First-principles data

According to optB88-vdW, orthorhombic Pb$_3$Si$_5$ in Pmm2 has a transverse speed of sound in a polycrystal of 1.846 km/s and an elastic Debye temperature of 203.4 K.